Calculated properties

crystal  symmetry  case  method  remark  E_surf [J m-2]
La6Ag2Zn  P-3m1  (11-20) surface, 10.9 Å film  r²SCAN  -  0.71
monoclinic BaGaO5Ta(010) surface  C2/c, No. 15  9.4 Å film  r2SCAN+D3(BJ)  doubtful: it includes the strain energy of another functional's geometry  2.35
tetragonal GeMo4Si2V(101) surface  I4/mcm, No. 140  6.5 Å film  BLYP  doubtful: it includes the strain energy of another functional's geometry  1.46
hexagonal IrRh2Sc3Sn3(10-10) surface  P-62m, No. 189  19.2 Å film  GGA-PBEsol  -  1.55